Computed values

Crystal & Space group & System & Method & Remark & Result \\
\hline
Ta$_3$N$_5$ in non-crystalline form & - & reaction Ta-N + H2O → Ta-OH + H-N of one molecule with one Ta-N bond, one typical site with d(Ta–N) = 2.09 Å, CN(attacked Ta) = 5 N, CN(leaving N) = 4 Ta, ∠Ta–N–Ta = 97°, 99° and 148° to this bond & PBE0-D3(BJ) on r²SCAN+rVV10 geometries & the same calculation in r2SCAN+rVV10 missed its lab check on reaction energies; a learned potential made the glass; other bonds change too; the search is unsure in glasses with a metal; the attacked bond doesn't fully break & reaction energy (from the free gas and the empty glass, negative if favourable) 0.05 eV \\
polar orthorhombic (Pca21) HfO2 with Al on 6.25% of the cation sites and compensating vacancies on 1.56% of the O sites, with the dopants filling adjacent cation planes in turn, normal to the polar phase's b axis & - & stress-free, Hf30Al2O63 cell, single domain, axis 1 the long one and 3 along the polarization as counted from fluorite & r²SCAN+rVV10 & not checked against measurements & piezoelectric constant e33 -1.62 C/m²; piezoelectric constant e31 -2.11 C/m²; piezoelectric constant e32 -1.50 C/m²; piezoelectric constant e15 -0.31 C/m²; piezoelectric constant e24 0.65 C/m² \\
Σ13 (001) twist grain boundary in fcc Ir & - & - & r2SCAN meta-GGA & not checked against measurements & work of separation to the crystal's plain, relaxed faces 4.96 J/m²; work of cleaving the perfect crystal on the boundary's planes 6.34 J/m² \\
the gas-phase reaction AlH2(NiPr2) → AlH2 + NiPr2 & - & - & a collision-limit estimate on ωB97M-V//PBE0-D3(BJ) & not checked against measurements & log10 of an upper bound on the high-pressure rate constant in s⁻¹ (200 °C) -24.5; log10 of an upper bound on the high-pressure rate constant in s⁻¹ (300 °C) -16.9; log10 of an upper bound on the high-pressure rate constant in s⁻¹ (400 °C) -11.6 \\
m-ZrO$_2$($\bar{1}$11) hydroxylated with 4.5 bridging OH nm⁻² & - & reaction O-H* + Zr(NMe2)4 → O-Zr(NMe2)3* + HNMe2 (Zr(NMe2)4 = tetrakis(dimethylamido)zirconium) at a full inhibitor layer of (dimethylamino)trimethylsilane (bound by SiMe3(NMe2) + H* → SiC3H9* + C2H7N; 3.0 per nm²), 1.33 nm² supercell, gas pressure 10 Pa & transition-state theory on r²SCAN+rVV10 & not checked against measurements; a higher saddle may lie on the way; no saddle was found; the products lie above the transition state; with estimated vibrations & log10 of the net rate per site in s⁻¹, ignoring competing reactions (150 °C) -41.5; log10 of the net rate per site in s⁻¹, ignoring competing reactions (250 °C) -35.0; log10 of the net rate per site in s⁻¹, ignoring competing reactions (350 °C) -30.5 \\
m-hafnia & - & sulfur on the oxygen site, threefold O site, neutral, S relaxed off the site & GGA-PBEsol & - & distance from S to Hf (the nearest Hf among the neighbors of S and of its starting site) 2.37 Å; stretching force constant between S and Hf (the nearest Hf among the neighbors of S and of its starting site) 11.7 eV/Å²; distance from S to Hf (the 2nd nearest Hf among the neighbors of S and of its starting site) 2.38 Å; stretching force constant between S and Hf (the 2nd nearest Hf among the neighbors of S and of its starting site) 10.2 eV/Å²; distance from S to Hf (the 3rd nearest Hf among the neighbors of S and of its starting site) 2.55 Å; stretching force constant between S and Hf (the 3rd nearest Hf among the neighbors of S and of its starting site) 4.4 eV/Å² \\
an O vacancy near the interface of Si4O5N2 on Si(001) & - & 4.7 Å into the amorphous Si4O5N2 from interface 1, total charge 0, reaction: among the atoms of Si-Si + H2O, a step that breaks O-H and forms Si-H & HISS & one path at one site in one model; a more direct path may be much lower; may include a change elsewhere in the stack; not checked against measurements & energy of the transition state relative to the neutral site alone and H2O in the gas 0.20 eV \\
gaseous CF3CF2CF2OCH2 & - & - & ωB97M-V//ωB97X-D3(BJ) & not checked against measurements & adiabatic electron affinity 1.13 eV \\
gas-phase reaction Sc(NHMe)3 → ScH(NHMe)2 + HN=CH2 & - & - & PBE0-D3(BJ) & not checked against measurements & reaction enthalpy at 298 K 222.0 kJ/mol; reaction entropy at 298 K and 1 bar 154 J/(mol K) \\
gas-phase dissociative ionization e⁻ + CoCl(tmeda) → CoCl⁺ + tmeda + 2 e⁻ & - & tmeda: tetramethylethylenediamine & ωB97M-V//ωB97X-D3(BJ) & not checked against measurements & thermochemical threshold energy at 0 K 10.88 eV \\
Zn-doped (10$\bar{1}$2)[1$\bar{2}$10] symmetric tilt grain boundary in hcp Ru & - & taking the place of ruthenium atoms, 1.46 solute atoms per square nanometre & r²SCAN + Landauer transport & this method missed its lab check on pure metals' clean boundaries; may not be converged & specific resistance added to the clean boundary's 0.011 fΩ m²; specific resistance 0.555 fΩ m²; mean electron reflection probability 49.2 %; Landauer conductance per area 0.8857 ×10¹⁵ S/m² \\
zinc-blende BP & F-43m & Si on B's site, charge +1 & r²SCAN + T-matrix & not checked against measurements & resonant phonon-scattering frequency 6.7 THz \\
periodic (110) heterostructure of alternating B1-phase MgO and CaO layers & - & 3 and 1 cation planes in turn, stress-free, space group Pmmm & DD-PBE0 on r²SCAN+rVV10 geometries & not checked against measurements & calculated band gap 6.98 eV \\
bare Cu(111) slab & - & reaction HfCp(NMe2)3 → C11H22HfN3* + H* (by C-H scission; HfCp(NMe2)3 = (cyclopentadienyl)tris(dimethylamido)hafnium) at a full inhibitor layer of hexafluoroacetylacetone (enol) (bound by Hhfac → C5HO2F6* + ½ H2; 2.7 per nm²), less one molecule per cell,, in-plane cell area 1.48 nm² & r²SCAN+rVV10 & an unconfirmed saddle; the inhibitors move aside, over an unknown barrier & Bader charge of the reacting Cu atom at the transition state 0.07 e; Bader charge of the reacting C atom at the transition state 0.58 e; Bader charge of the reacting H atom at the transition state -0.21 e \\
zirconium disilicide & Cmcm & zirconium antisite on the silicon site, Si site, Wyckoff 4c, nearest neighbor Si, d$_{NN}$ = 2.60 Å & PBEsol + dilute-defect thermodynamics & not checked against measurements & effective formation energy at low temperature (stoichiometric crystal) 4.71 eV \\
amorphous indium gallium oxide with an atomic In:Ga ratio of 3:1 & - & O atom (bonded to 4 In; 3.58 Å from the defect) at interstitial H (charge -1; as a hydroxyl; nearest metals Ga at 2.4 Å, Ga at 2.5 Å, In at 2.7 Å, Ga at 2.8 Å and In at 3.0 Å) & HSE06 on r²SCAN geometries & such values missed their lab check; a learned potential made the glass; it may ionize in a larger cell; metals trap two of the electrons, and in HSE06 such forms are almost never as stable as charge +1; includes a lasting rearrangement of the glass; the sign means little, as η is near 1 & quadrupole coupling C_Q of ¹⁷O -2.17 MHz \\
free pair of neutral helium and iodine atoms & - & lowest electronic state found, relative to the separated-atom limit & scalar-relativistic MP2 & not checked against measurements & interaction energy (0.35 Å apart) 641.9 eV; interaction energy (0.4 Å apart) 461.6 eV; interaction energy (0.45 Å apart) 343.2 eV; interaction energy (0.5 Å apart) 262.2 eV; interaction energy (0.6 Å apart) 159.8 eV; interaction energy (0.7 Å apart) 99.39 eV \\
Al$_2$Ti & Cmmm & Al–vacancy pair on the Ti sublattice, a < b setting & RPBE + transition-state theory with r²SCAN vibrations & the same calculation in r2SCAN missed its lab check on diffusion in compounds; uses lower magnetic states in which it wasn't relaxed & log10 of the defect's own diffusion coefficient in cm²/s at 300 °C (along a) -21.1 \\
the gas-phase dissociative electron attachment e⁻ + YCl2(SH) → YCl(SH) + Cl⁻ & - & - & CCSD(T)//ωB97X-D3(BJ) & not checked against measurements & thermochemical threshold energy at 0 K 1.84 eV \\
CH$_3$C(CH$_2$)CH$_3$(ads) → CH$_3$C(CH$_2$)CH$_2$(ads) + H(ads) on RhAl(110) with mixed Al/Rh termination & - & - & RPBE//rev-vdW-DF2 & - & energy of the transition state relative to the gas-phase reactant 0.96 eV \\
osmium monosilicide & Pm$\bar{3}$m & vacancy on the silicon sublattice & RPBE & the same calculation in r2SCAN missed its lab check on diffusion in compounds & migration barrier 1.88 eV; activation energy of diffusion, formation plus migration (stoichiometric crystal at 300 °C) 2.85 eV \\
homogeneous gas-phase ligand metathesis RhCl(PF3)2 + SiH3N(CH3)2 → Rh(N(CH3)2)(PF3)2 + SiH3Cl & - & - & collision-limit rate theory on ωB97M-V//ωB97X-D3(BJ) & not checked against measurements; no saddle was found, and the real rate may be far lower & log10 of an upper bound on the rate constant in cm³ molecule⁻¹ s⁻¹ (100 °C, high-pressure limit) -15.4; log10 of an upper bound on the rate constant in cm³ molecule⁻¹ s⁻¹ (200 °C, high-pressure limit) -14.3; log10 of an upper bound on the rate constant in cm³ molecule⁻¹ s⁻¹ (300 °C, high-pressure limit) -13.6; log10 of an upper bound on the rate constant in cm³ molecule⁻¹ s⁻¹ (400 °C, high-pressure limit) -13.2 \\
Ga-substituted wurtzite AlN (66.7% cation-site substitution) & - & fully relaxed, single Ga$_{32}$Al$_{16}$N$_{48}$ SQS & GGA-PBEsol & the same calculation in r2SCAN+rVV10 missed its lab check & electromechanical coupling kt² 2.5 % \\
loss of one I atom from adsorbed WO$_2$I$_2$ to the surface, forming WO$_2$I* and I*, on Si-terminated WSi$_2$(112) in the tetragonal phase & - & - & optB88-vdW//rev-vdW-DF2 & the same calculation in rev-vdW-DF2 missed its lab check; the surface itself rearranges; the saddle is mainly another motion than the bond's breaking & activation barrier from the adsorbed reactant 0.27 eV \\